Compound  System  Method  Remark  IS energy w.r.t. neutral site + H atom at infinite separation [eV]
oxygen vacancy near the interface between a HfO2/SiO2 stack and Si0.75Ge0.25(001) strained to the silicon lattice  2.6 Å into the amorphous SiO2 from interface 1, the upper (001) face of Si0.75Ge0.25 against SiO2, total charge 0, reaction: among the atoms of Si-Si + a free H atom, a step that breaks Si-H and forms Si-Si and Si-H  HISS  one path at one site in one model; the start was held apart, and is no minimum; not checked against measurements  -0.37